{"compound": "Ho₃As₂S", "space_group": "Immm", "method": "r2SCAN+rVV10", "atomic volume [A^3/atom]": 22.6}
{"compound": "CrPtAl", "space_group": "P6₃/mmc", "method": "r²SCAN", "largest local moment [μ_B]": 3.32, "saturation magnetization [T]": 0.00, "magnitude of the spin polarization at the Fermi level [%]": 0.00, "ferromagnetic stabilization energy relative to the lowest competing magnetic order [meV per magnetic atom]": -282}